unsupported 5-cation-layer HfO2 (111) slab cleaved from the cubic Fm-3m phase, 4 H2O(ads) per side per cell, cell area 44 Å² by LDA on r2SCAN+rVV10 geometries (remark: the same calculation in r2SCAN+rVV10 missed its lab check; the film left that phase as it relaxed, and what it became depends on the search; the bare film was held to its symmetry) → binding energy per adsorbed H2O relative to the pristine film (negative for favorable binding) -1.431 eV
free-standing (100) slab of tetragonal (P42/nmc) ZrO2 with 8 cation layers, indices for (a, b, c) = (3.6, 3.6, 5.2) Å, 3 HCl(ads) per 37 Å² on each side by PBEsol on r2SCAN+rVV10 geometries (remark: not checked against measurements; rough, as the bare film leaves this phase) → binding energy per adsorbed HCl relative to the pristine film (negative for favorable binding) -1.270 eV